Computed values

Crystal	Symmetry	System	Functional	Remark	Result
CCHCH(O)CHCC* + O* → CCHCH(O)CCC* + OH* step on the (10-11) surface of Ru	-	-	harmonic transition-state theory on r2SCAN+rVV10//rev-vdW-DF2	the same calculation in rev-vdW-DF2 missed its lab check on barriers; the barrier may be too low, as DFT didn't follow the whole path	base-10 logarithm of the per-site forward rate constant in s⁻¹ at 200 °C and unit coverages -4.9; base-10 logarithm of the per-site forward rate constant in s⁻¹ at 300 °C and unit coverages -1.7; base-10 logarithm of the per-site forward rate constant in s⁻¹ at 400 °C and unit coverages 0.6; base-10 logarithm of the per-site reverse rate constant in s⁻¹ at 300 °C and unit coverages 5.1
free-standing (101) slab of polar orthorhombic (Pca21) Hf0.5Zr0.5O2 with 6 cation layers	-	spontaneous polarization along c, Hf/Zr/Hf/Zr plane sequence, 1 OH⁻/37 Å² added to the + face, 1 H⁺/37 Å² to the − face	r2SCAN+rVV10	not checked against measurements	polar displacement at the film center normalized to the bulk value (along the bulk polar direction) 115 %; magnitude of the lateral cation–anion polar displacement at the film's mid-thickness 0.239 Å; polar displacement of cations relative to anions at the film center, toward the positive surface 0.232 Å
an isolated pair of neutral La and Bi atoms	-	lowest electronic state found, positive if the Bi end is positive	scalar-relativistic r2SCAN	-	dipole moment at a separation of 0.4 Å 1.59 D; dipole moment at a separation of 0.45 Å 2.39 D; dipole moment at a separation of 0.5 Å 2.20 D; dipole moment at a separation of 0.6 Å 0.01 D; dipole moment at a separation of 0.7 Å 0.78 D; dipole moment at a separation of 0.8 Å 1.08 D
4H-SiC	-	Si monovacancy (V(Si)), 4H polytype, charge -3, spin 1/2, on the quasi-cubic site of Si, about Cs symmetry, nucleus: C with 4 Si at 1.88 to 1.90 Å, 2.99 Å from the atom with the most spin, mean of 2 alike	r2SCAN on HSE06 geometries	in a test radical the isotropic part was over 25% off the all-electron value	isotropic HFCC for ¹³C 4.91 MHz; ¹³C anisotropic hyperfine parameter b (A∥ = a + 2b) 1.38 MHz
amorphous In-Ga-Zn oxide (In:Ga:Zn = 1:2:1)	-	Zn atom (with a share of the trapped electrons; neighbours O at 1.96, 2.02 and 2.09 Å; nearest metal Zn at 2.55 Å; 1.59 Å from the defect) at an O vacancy (charge 0; the missing O was bonded to 1 Ga and 3 Zn; nearest metals Zn at 1.5 Å, Zn at 1.6 Å, Zn at 1.6 Å, Ga at 2.7 Å and In at 3.5 Å)	LAK ΔSCF on r2SCAN geometries	not checked against measurements; a learned potential made the glass	ΔEB(Zn 2p) with respect to the pristine-film Zn average -0.20 eV
single Ni atom on freestanding 1T-PtS2 monolayer with one S vacancy in the top S layer	-	-	rev-vdW-DF2 on r2SCAN+rVV10 geometries	not checked against measurements; assumes that the spin changes freely	through-sheet diffusion barrier from above, starting at the landing site 2.38 eV; penetration barrier from below, relative to the landing site 1.28 eV
GaAs	F-43m	Sn on As's site at the antiphase boundary on (110), translated along the interface relative to the ideal geometry, total charge -1	HSE06 on r2SCAN geometries (VASP)	not checked against measurements; the reference site may not be converged	segregation energy at the site closest to the fault plane (negative = bound) -0.543 eV
prereactive complex in the gas-phase abstraction reaction of TiI4 with SiH3 forming TiI3 and SiH3I	-	spin-1/2 state	ωB97M-V//ωB97X-D3(BJ)	not checked against measurements	ΔH(298 K) relative to separated reactants -3.5 kJ mol⁻¹
amorphous InGaZnO4 (cooled at 3 K/ps)	-	O atom (bonded to 2 In and 1 Zn; 3.06 Å from the defect) at interstitial H (charge -1; as H on metal; nearest metals Zn at 1.8 Å, In at 2.0 Å, In at 2.4 Å, Ga at 2.7 Å and Ga at 2.7 Å)	HSE06 on r2SCAN geometries	such values missed their lab check; a learned potential made the glass; usually not the lowest form at this charge	¹⁷O C_Q 5.86 MHz
C on O's site in a stack of amorphous SiO2 between Ru(0001) electrodes with 1.1 more O per nm²	-	9.2 Å from the electrode's outer plane at interface 1, in the amorphous SiO2, at a site bonded to 2 Si, 10.5×10¹³ per cm²	DFT (r2SCAN)	one site in one model; includes a wider rearrangement of the stack; not checked against measurements	ΔEf at the electrode Fermi energy (reference states: graphite, O2 molecule) 7.70 eV
amorphous In-Ga-Zn oxide (In:Ga:Zn = 4:2:3)	-	O atom (bonded to 2 In and 2 Zn at 1.95 to 2.32 Å), defect-free, quenched sample 5	DFT (r2SCAN)	such values missed their lab check; a learned potential made the glass	¹⁷O C_Q 1.88 MHz; electric-field-gradient (EFG) asymmetry η 0.82
CH2C* dissociation into CH2* and C* on the Al/Ni-terminated NiAl(110) surface	-	-	r2SCAN+rVV10//rev-vdW-DF2	the same calculation in rev-vdW-DF2 missed its lab check	intrinsic activation energy of the surface step, from the adsorbed reactant 1.67 eV
zincite (ZnO)	-	Al–vacancy defect pair (Al(Zn)–V(Zn)), charge +1, spin 1, about Cs symmetry, nucleus: Zn with 4 O at 1.94 to 2.00 Å, 2.0 Å from the atom with the most spin, mean of 2 alike, the higher in isotropic coupling's size of 2 such	PBEsol on HSE06 geometries	the isotropic part lacks core polarization	⁶⁷Zn isotropic hyperfine interaction A_iso -7.89 MHz; Zn-67 anisotropic HFCC A_dip (A∥ = A_iso + 2A_dip) -1.16 MHz
sapphire (Al2O3)	-	vacancy–H defect pair (V(O)–H(i)), charge -3, C1 symmetry, local vibrational mode: the 2nd highest of 3	DFT (r2SCAN)	-	harmonic wavenumber 1525 cm^-1; harmonic vibrational frequency of the deuterated defect (H → D) 1104 cm^-1
aqueous SiF3-OSi(OH)3 + F⁻ reaction (Si–O cleavage, SiO2 cluster model)	-	3 added explicit waters, c(etchant) = 1 mol/L, along the associative path	DLPNO-CCSD(T)/CBS//B3LYP-D4 plus ωB97M-V/SMD solvation	this method missed its lab check; no saddle was found, so a constrained structure stands in for it; in ωB97M-V/SMD it lies below a neighboring minimum, so is no barrier from that side	G_rel of the 1st TS (forming Si–F bond, 25 °C, zero at separated reactants) 13.9 kJ mol⁻¹
dehydrated amorphous SiO2 with strained, exposed Si sites and 1.4 free OH/nm²	-	Hf atom (bonded to 3 N and 5 C, and to O of the surface) of intact adsorbed HfCp(NMe2)3, surface coverage 0.69 nm⁻²	r2SCAN ΔSCF on r2SCAN+rVV10 geometries	its lab check passed, but had no case like this; one small patch, and a learned potential made the glass; the surface is metastable, as it has a lower form; partly dissociated, with a bond stretched by over 18%; its calibration, in a metal, may not carry over; less sure for a transition metal in a compound	hafnium 4f7/2 ionisation energy referred to the adsorbate-free surface's vacuum level after calibration against a single measured line 22.41 eV
gas-phase ion-pair formation e⁻ + Co(MeCp)(CO)2 → Co(CO)2⁺ + MeCp⁻ + e⁻	-	-	PBE0-D3(BJ)//ωB97X-D3(BJ)	not checked against measurements	0 K thermochemical limit for the reaction 8.65 eV
OH adsorbed on tetragonal MoSi2(110) with mixed Mo/Si termination	-	-	rev-vdW-DF2	-	nearest-neighbour O_ads–Si_surf distance 1.79 Å; nearest-neighbour O_ads–Mo_surf distance 2.34 Å; length of the O–H bond in the adsorbed state 0.98 Å
adsorbed C2H5 on Al/Co-terminated CoAl(110)	-	-	rev-vdW-DF2	-	net atoms-in-molecules (AIM) charge of the adsorbate -0.59 e; ΔΦ upon adsorption (1 adsorbate per 0.91 nm²) -0.50 eV; highest unscaled harmonic adsorbate frequency ω_max 2986 cm^-1
Si0.5Ge0.5(100)-(2×1) with the dangling bond of each dimer atom saturated by one H	-	reaction AsH3 → AsH2* + H* (opening one of the surface's Si-Ge bonds), lateral cell area: 1.22 nm²	optB88-vdW//r2SCAN+rVV10	not checked against measurements; one random arrangement of the alloy	reaction energy from the separated reactants to the adsorbed products -0.53 eV
Mo(110) + 5.4 Cl nm⁻² (terrace)	-	etch step *MoCl3 + *Cl → MoCl4(g) (the Mo is an adatom, and takes Cl from the terrace), lateral cell area of 1.12 nm²	RPBE//r2SCAN+rVV10	not checked against measurements; the open-shell product is less sure	reaction energy to the separated products 2.10 eV; product desorption energy, starting from its lowest-energy adsorption mode found 2.90 eV
interstitial H in amorphous In-Zn oxide (In:Zn = 2:1)	-	charge -1, as a hydroxyl whose O is bonded to In at 2.17 Å, In at 2.20 Å, with the next O 2.06 Å from H	DFT (r2SCAN)	a learned potential made the glass; this method's wavenumbers just missed their lab check	harmonic O-H stretching frequency 3625 cm^-1; interatomic distance of the O–H bond 0.972 Å; net atomic charge of H from Bader analysis 0.58 e
an isolated pair of neutral Rh and Os atoms	-	lowest electronic state found, spin-unrestricted	scalar-relativistic CCSD(T)	less sure, as one determinant describes the pair poorly; unlike r2SCAN's	difference between the numbers of majority- and minority-spin electrons at 1 Å 1
clean Si(001)-2×1	-	gain peak (mostly the scissor of NH2 bonded to Si) in the infrared difference spectrum (after less before, reacting groups only, field normal to the surface, 20 cm-1 line width) of the step NH3(g) → NH2* + H* (at the two atoms of one dimer (bare Si and bare Si)), 2.4 nm² cell	r2SCAN+rVV10	the product may have lower forms	harmonic wavenumber 1554 cm^-1